electron-induced cleavage of a free CH3CHFCH3 molecule into neutral CH3CHF, the CH3⁺ fragment ion and 2 outgoing electrons, parent molecule: 2-fluoropropane by CCSD(T)//ωB97X-D3(BJ) => thermodynamic threshold (T = 0 K) 13.70 eV
gas-phase Fe(PF3)2⁺ production via e⁻ + Fe(PF3)3 → Fe(PF3)2⁺ + PF3 + 2e⁻ by PBE0-D3(BJ)//ωB97X-D3(BJ) (remark: not checked against measurements) => thermodynamic threshold (T = 0 K) 7.81 eV
gas-phase DEA pathway from HfCl3(NH2) to the fragment anion NH2⁻ and its neutral counterpart HfCl3 by ωB97M-V//ωB97X-D3(BJ) (remark: not checked against measurements) => thermodynamic threshold (T = 0 K) 3.99 eV
gas-phase dissociative ionization e⁻ + ZrCl2(NEt2) → ZrCl(NEt2)⁺ (rearranged) + Cl + 2 e⁻ by PBE0-D3(BJ)//ωB97X-D3(BJ) (remark: not checked against measurements) => thermodynamic threshold (T = 0 K) 11.10 eV
electron-impact fragmentation of Al(SiH3)Cl gas into the cation Al(SiH3)⁺ and the atomic anion Cl⁻ by CCSD(T)//ωB97X-D3(BJ) (remark: not checked against measurements) => thermodynamic threshold (T = 0 K) 7.66 eV
electron-induced cleavage of a free ZrF3(NH2) molecule into neutral ZrF3, the NH2⁺ fragment ion and 2 outgoing electrons by PBE0-D3(BJ)//ωB97X-D3(BJ) (remark: not checked against measurements) => thermodynamic threshold (T = 0 K) 15.35 eV
the gas-phase dissociative ionization e⁻ + Al(iPr)2 → Al(iPr)⁺ + iPr + 2 e⁻ by CCSD(T)//ωB97X-D3(BJ) (remark: not checked against measurements) => thermodynamic threshold (T = 0 K) 8.77 eV
dissociative ionization of gaseous SbOCl into SbCl + O⁺ + 2 e⁻ by electron impact by CCSD(T)//ωB97X-D3(BJ) (remark: not checked against measurements) => thermodynamic threshold (T = 0 K) 18.05 eV
gas-phase dissociative electron attachment e⁻ + WO2(OiPr)2 → WO2(OiPr) + OiPr⁻ by B2GP-PLYP-D3(BJ)//ωB97X-D3(BJ) (remark: not checked against measurements) => thermodynamic threshold (T = 0 K) 3.17 eV
the gas-phase dissociative ionization e⁻ + PFBr2 → PBr2 + F⁺ + 2 e⁻ by B2GP-PLYP-D3(BJ)//ωB97X-D3(BJ) (remark: not checked against measurements) => thermodynamic threshold (T = 0 K) 22.16 eV
dissociative electron capture by gaseous RhClBr to give RhCl + Br⁻ by r2SCAN-D4//ωB97X-D3(BJ) (remark: not checked against measurements) => thermodynamic threshold (T = 0 K) -0.34 eV
the gas-phase dissociative ionization e⁻ + CoF2(NH2) → CoF(NH2)⁺ + F + 2 e⁻ by ωB97M-V//ωB97X-D3(BJ) (remark: not checked against measurements; a ground state's spin is unsure) => thermodynamic threshold (T = 0 K) 12.59 eV
the gas-phase dissociative electron attachment e⁻ + NEt3 → CH3CHN(CH2CH3)2 + H⁻, parent molecule: triethylamine by B2GP-PLYP-D3(BJ)//ωB97X-D3(BJ) (remark: not checked against measurements) => thermodynamic threshold (T = 0 K) 3.20 eV
the gas-phase dissociative ionization e⁻ + Mo(NtBu)Cl2 → MoCl2 + NtBu⁺ (rearranged) + 2 e⁻ by r2SCAN-D4//ωB97X-D3(BJ) (remark: not checked against measurements) => thermodynamic threshold (T = 0 K) 10.76 eV
gas-phase DEA reaction SiHBr2 + e⁻ → SiHBr⁻ + Br by CCSD(T)//ωB97X-D3(BJ) (remark: not checked against measurements) => thermodynamic threshold (T = 0 K) 1.27 eV
gas-phase Rh(NO)⁺ production via e⁻ + Rh(CO)(NO) → Rh(NO)⁺ + CO + 2e⁻ by B2GP-PLYP-D3(BJ)//ωB97X-D3(BJ) (remark: not checked against measurements) => thermodynamic threshold (T = 0 K) 10.13 eV